Computed values

HSE06 ΔSCF on r2SCAN geometries predicts that a Ga atom (neighbours O at 1.81, 1.85, 1.87 and 1.88 Å; nearest metal Ga at 2.81 Å; 2.11 Å from the defect) at an O vacancy (charge +2; the missing O was bonded to 3 Ga; nearest metals Ga at 2.1 Å, Ga at 2.2 Å, Ga at 3.0 Å, Ga at 3.1 Å and Ga at 3.3 Å) in Ga2O3 with an amorphous structure (remark: not checked against measurements; a learned potential made the glass; without the cell's charged background, about 0.2 eV higher per unit of positive charge) has a core-level Ga 2p binding-energy shift (relative to its element's mean in the defect-free film) of 0.68 eV. r2SCAN on HSE06 geometries gives Al_Ge–F_O in quartz-type GeO2 (charge -1, spin 1/2, about C1 symmetry, nucleus: Ge with 3 O at 1.79 Å, with the most spin) (remark: this charge is never the stable one) a quadrupole coupling eQVzz/h of ⁷³Ge of 15.2 MHz and a net spin on the atom (in its Voronoi cell) of 0.459 electrons. r²SCAN predicts that a single interstitial Mg atom in a-W36Si14N50 (inserted into the largest voids, then relaxed, average over sites) (remark: this method missed its lab check; a learned potential made the glass; other atoms move most in some hops; some hops don't start from their lowest state; single hops understate the barrier to diffusion) has a barrier of the easiest single hop of 1.28 eV and a solution energy at the easiest hop's saddle (against bulk Mg) of -0.38 eV. HSE06 on r2SCAN geometries gives the F recoil in AlF3 (α-AlF3 structure, struck atom bonded to 2 Al, 176-atom cell, T = 0 K, recoil about 3° off [-1010] and 78° off the nearest bond vector, passing 0.2 Å from the F atom 3.4 Å ahead, one 20.6 eV recoil run) (remark: not checked against measurements) a potential energy over the perfect crystal's (at the trajectory's highest frame) of 14.38 eV. r2SCAN+rVV10 gives a neutral C atom on Sb's site in clean InSb (110) (1.80 nm² simulation cell) a mean length of the C atom's bonds to the host (in the top atomic layer) of 2.19 Å, a mean length of the C atom's bonds to the host (in the second atomic layer) of 2.24 Å, a mean length of the C atom's bonds to the host (in the third atomic layer) of 2.25 Å, a mean length of the C atom's bonds to the host (in the fourth atomic layer) of 2.24 Å and a mean length of the C atom's bonds to the host (in the sixth atomic layer) of 2.25 Å. RPBE predicts that CO adsorbed on bare IrO2(110) (coverage 0.83 per nm², intact) (remark: the thin slab distorts) has a shortest bond from adsorbate C to surface Ir of 1.86 Å. r2SCAN+rVV10 predicts that the band of the antisymmetric Si-O stretch of O bonded to two Si and Y (one mode per cell) at the reacting site after the step Y-O-H* + HfCl4 → Y-O-HfCl3* + HCl (earlier: YCp3 binds at O-H and loses Cp as CpH, then H2O replaces the grafted group's Cp with OH, releasing CpH (twice)) on α-cristobalite SiO2(101) with a single-silanol density of 4.9 nm⁻² (slab model with a cell area of 1.6 nm²) (remark: one OH had gained or lost an atom beforehand, which the equation doesn't show; the product may have lower forms) has a mean length of the stretching bonds of 1.643 Å, a Cartesian force constant between the bond's two atoms (along the bond) of 21.6 eV/Å² and a share of the named motion in the band of 65 %. PW6B95-D3(BJ)//ωB97X-D3(BJ) gives the gas-phase addition Mo((CH3)3CN)2Cl2 + SiH4 → Mo((CH3)3CNH)((CH3)3CN)(SiH3)Cl2 (remark: not checked against measurements) an activation enthalpy at 298 K (from separated reactants, singlet path) of 116.4 kJ/mol. r2SCAN with HSE06 band edges predicts that Fe_i in wurtzite BeO (remark: a lower state may be missing; not converged with the cell's size; less sure for a partly filled d or f shell; the host's gap may be too narrow) has a transition level above valence band (0/-2) of 7.87 eV and a transition level below conduction band (0/-2) of 1.69 eV. r²SCAN predicts that an extra Rh atom in amorphous La2O3 (charge 0, mean over cells' lowest sites) (remark: a learned potential made the glass; an electronic state is unsure) has a Bader charge of Rh of 0.02 e and a net spin moment of 1 μB. r2SCAN on HSE06 geometries gives B_C–P_C in 4H-SiC (4H polytype, charge state +1, S = 1/2, both on quasi-cubic C sites, approximately C1 symmetry) a net spin on all the B atoms of 0.30 electrons, a net spin on all the C atoms of 0.42 electrons, a net spin on all the P atoms of 0.08 electrons and a net spin on all the Si atoms of 0.19 electrons. HSE06 on r2SCAN geometries gives an O atom (neighbours Zn at 1.96 Å (which has 3 O), Zn at 2.02 Å (4 O), In at 2.19 Å (6 O), Ga at 2.23 Å (6 O), In at 2.37 Å (4 O); 3.15 Å from the defect) at an O vacancy with one H 3.1 Å away (charge 0; as H on metal; the missing O was bonded to 2 Ga and 1 Zn; the metals nearest to the vacant site are In at 1.9 Å, Zn at 2.2 Å, Ga at 2.7 Å, In at 3.0 Å and Ga at 3.1 Å) in amorphous In-Ga-Zn oxide (In:Ga:Zn = 1:1:2) (remark: not checked against measurements; a learned potential made the glass; it may ionize in a larger cell; this form is never the stable one in HSE06) an isotropic ¹⁷O hyperfine coupling of -106 MHz, a principal ¹⁷O hyperfine value (smallest in size) of -88.0 MHz, a principal ¹⁷O hyperfine value (middle in size) of -88.0 MHz and a principal ¹⁷O hyperfine value (largest in size) of -142 MHz. RPBE predicts that Ta(110)-supported Mg6 cluster (most favorable adsorption geometry found, cluster unreacted with the surface) (remark: the same calculation in r2SCAN+rVV10 missed its lab check; a larger cell may hold a lower, longer shape) has a binding energy per atom against isolated adatoms (positive if bound) of 0.00 eV, an energy to detach one atom as an isolated adatom of 0.02 eV, an energy per atom relative to the bulk metal of -0.38 eV, a binding energy per atom against free atoms (positive if bound) of 1.72 eV, an energy to split into adsorbed clusters of 4 and 2 atoms of 0.10 eV and an energy to split into adsorbed clusters of 3 and 3 atoms of 0.15 eV. r²SCAN gives Ga_Ru in cubic AlRu [#221] (element-rich limits at μi = μi(pure element) or where a vacancy formation energy reaches zero, other compounds neglected) (remark: not checked against measurements) a solution energy (Ru-rich, Ga from bulk Ga) of 0.31 eV and a solution energy (Al-rich, Ga from bulk Ga) of -1.11 eV. ωB97X-D3(BJ) predicts that the gas-phase abstraction TiCpCl3 + GeH3 → TiCpCl2 + GeH3Cl has a reaction entropy at 298 K and 1 bar of 4.7 J/(mol K) and a zero-point contribution to the reaction enthalpy of 5.5 kJ/mol. r2SCAN+rVV10 predicts that an O dangling bond (backed by one Si) with added H near the interface of amorphous SiO2 on monolayer MoS2 (1.1 Å into the amorphous SiO2 from interface 1) (remark: one site in one model; a lower structure may be missing; the same calculation in HSE06 missed its lab check) has a binding energy (positive if bound) relative to a free H atom (Fermi level at the VBM of monolayer MoS2) of 5.11 eV, a binding energy (positive if bound) relative to a free H atom (Fermi level at mid-gap of monolayer MoS2) of 4.25 eV and a binding energy (positive if bound) relative to a free H atom (Fermi level at the CBM of monolayer MoS2) of 3.38 eV. r²SCAN predicts that O_i near the SiO2/4H-SiC interface on the polar c-plane faces (SiO2/4H-SiC interface 1 (Si face, (0001)), 4.6 Å into the 4H-SiC, bonded to 1 C and 1 Si for q = 0, to 3 Si for q = -2) (remark: one site in one model; a charge may be bound only by the small cell; the same calculation in HSE06 missed its lab check) has an effective correlation energy U (charge -1) of -1.05 eV. PBEsol on HSE06 geometries gives Co_Zr in m-ZrO2 (charge +2, spin 5/2, about C1 symmetry, nucleus: O with 1 Co at 2.18 Å and 2 Zr at 2.25 to 2.30 Å, 2.18 Å from the atom with the most spin) (remark: a lower, rearranged state exists; the ground state is unsure; another electronic state than HSE06's) an isotropic ¹⁷O hyperfine coupling a of -15.3 MHz, an axial ¹⁷O hyperfine coupling b (A∥ = a + 2b) of -11.4 MHz, a quadrupole coupling eQVzz/h of ¹⁷O of -5.28 MHz and a net spin on the atom (in its Voronoi cell) of 0.759 electrons. rev-vdW-DF2 predicts that the band of the C-C stretch of CH3 bonded to C (mixed with the rock of CH3 bonded to C; the higher in wavenumber of 2 such; 2 modes per cell) at the reacting site after the step N-H* + Hf(NEtMe)4 → N-Hf(NEtMe)3* + HNEtMe on NH2/H-terminated AlN(10-10) (one NH2 on each surface Al, one H on each surface N) (slab model with a cell area of 0.9 nm²) (remark: the product may have lower forms) has a harmonic wavenumber (intensity-weighted mean) of 1029 cm-1. r2SCAN+rVV10 gives monoclinic (P21/c) HfO2 with Sc on 6.25% of the cation sites and Mo on 3.12% of the cation sites (stress-free, one quasi-random Hf29Sc2MoO64 cell) an effective coordination number of O of 3.4 and a mean bond length of O of 2.118 Å. r2SCAN on HSE06 geometries predicts that Ga_Si–Mn_i in Si (charge 0, spin 2, about Cs symmetry, nucleus: Si with 4 Si at 2.33 to 2.36 Å, 4.82 Å from the atom with the most spin, mean of 2 alike) (remark: the isotropic part lacks core polarization) has an isotropic ²⁹Si hyperfine coupling a of -6.09 MHz and an axial ²⁹Si hyperfine coupling b (A∥ = a + 2b) of -1.02 MHz. r2SCAN-D4/SMD//B3LYP-D4 gives the In-N hydrolysis step in acidic wet etching of InN (modeled by the InCl2(H2O)-NHIn(OH)2(H2O) cluster) with aqueous H3O⁺ (reactants plus 3 explicit H2O, etchant conc. 1 M, hydrolysis route) (remark: this method missed its lab check; the metal has fewer neighbors than in many solids, so may react far more easily than its film; the metal may hold too few waters; ωB97M-V's barriers on metals are below measured ones; forms with a further bridge, which can be much lower, were left out) a Gibbs energy barrier at 25 °C (largest rise from the reactants or any minimum reached first) of 65.1 kJ/mol and a log10 of the Eyring rate per bond in s⁻¹ (25 °C, 1 mol/L of etchant) of 1.4. binary-encounter-Bethe (BEB) theory on G0W0 levels//ωB97X-D3(BJ) gives gaseous GeCl3(OtBu) (name: (tert-butoxy)trichlorogermane) (remark: this method missed its lab check) a peak total electron-impact ionization cross section of 25.6 Å². DD-RSH-CAM predicts that B on Nb's site in B-Nb2O5 [C2/c] (remark: a further charge may be stable) has a highest stable charge of 3 e and a lowest stable charge of -2 e. r2SCAN+rVV10 gives Cu(100)-supported Re5 cluster (most stable isomer lying flat on the surface) a shortest Re-Re distance within the cluster of 2.33 Å, a shortest distance to a surface Cu atom of 2.51 Å, a net Bader charge on the cluster of 0.09 e, a net Hirshfeld spin moment on the cluster of 3.3 μB and an adhesion energy against the free cluster frozen in this shape (positive if bound) of 13.89 eV. rev-vdW-DF2 gives a 2-atom Co cluster on β-Si3N4(10-10) with 4.5 NH2 and 4.5 NH per nm² (most favorable adsorption geometry found, cluster unreacted with the surface) (remark: the same calculation in r2SCAN+rVV10 missed its lab check; an atom lies within the surface) an energy per atom relative to the bulk metal of 2.91 eV and a binding energy per atom against free atoms (positive if bound) of 2.26 eV. HISS gives F on O's site in amorphous In-Zn oxide (In:Zn = 1:3) (at an O site originally bonded to Zn at 1.99 Å, Zn at 2.02 Å, In at 2.13 Å, In at 2.30 Å) (remark: a learned potential made the glass; not checked against measurements; one site in one model; includes a lasting rearrangement of the glass) a Fermi level, counted upwards from the conduction band minimum, at which the ion takes two electrons and parts into a neutral O vacancy and a distant ion (charge +1) of 0.72 eV. PBE0-D3(BJ)//ωB97X-D3(BJ) gives the gas-phase dissociative ionization e⁻ + Cu(nacnac)(C2H4) → Cu(nacnac)⁺ + C2H4 + 2 e⁻ (nacnac: N,N'-dimethyl-2,4-pentanediiminato) (remark: not checked against measurements) a thermochemical threshold energy at 0 K of 8.04 eV. HSE predicts that an N atom (bonded to 4 Ga at 1.92 to 1.97 Å; 3.2 Å from the defect's centre; 4.2 Å into the GaN from the interface at the Ga face (0001) of GaN) at an N vacancy (charge -1; 4.2 Å into the GaN from the interface at the Ga face (0001) of GaN) in a stack of epitaxial Al0.25Ga0.75N constrained to the in-plane lattice of its GaN(0001) substrate (remark: one small model of the interface; the alloy is an ordered stand-in) has an intrinsic-atomic-orbital (IAO) charge of N (ground state) of -0.85 e. r²SCAN gives polar orthorhombic Hf0.5Zr0.5O2 (space group Pca2_1) with 12.5% of the cations replaced by Y and 6.25% of the anions replaced by F (fully relaxed, one Hf14Zr14Y4O60F4 SQS, lowest unconstrained polarization switching pathway found for 32 f.u.) (remark: not checked against measurements) a switching barrier of 42.1 meV per formula unit. r2SCAN+rVV10 predicts that the reaction Si-O + CH3OH → Si-OCH3 + H-O of one molecule with one Si-O bond in amorphous-phase Zn2SiO4 (at one 1.58 Å bond chosen for a low-energy saddle point, where the Si under attack has 4 O neighbours and the leaving O has 1 Si and 1 Zn, its other bond lying at 136° to this one) (remark: a learned potential made the glass; other bonds change too; the attacked bond doesn't fully break; counted from a lower form of the glass) has a zero-point correction to the reaction energy (from the free gas and the empty glass) of 0.08 eV. PBEsol (partly with r2SCAN force constants) + T-matrix and Boltzmann transport predicts that Li_i in cubic diamond (C) (neutral charge state with 1 unpaired electron) (remark: the same calculation in r2SCAN missed its lab check; leaves out scattering by the defect's spin or reorientation; from a small supercell, whose images affect the defect strongly) has a threshold defect concentration (lowering the lattice thermal conductivity at 300 K by 10%) of 3.9e+18 cm⁻³ and a threshold defect concentration (lowering the lattice thermal conductivity at 300 K by 50%) of 5.8e+19 cm⁻³.